DFT results

- NaLi2Se9 (Imm2): MACE-MPA-0 (machine-learned potential) volume per atom 26 Å^3/atom